{"compound": "Cu2Al3", "space_group": "P-3m1", "system": "(0001)-plane biaxial strain: +1.6%", "method": "DFT-PBE", "remark": "without LO-TO splitting", "highest zone-center phonon [cm⁻¹]": 342}
{"compound": "Hf9W3CrAs", "space_group": "P63/mmc", "method": "DFT-PBE", "volume [Å³ per atom]": 20.0}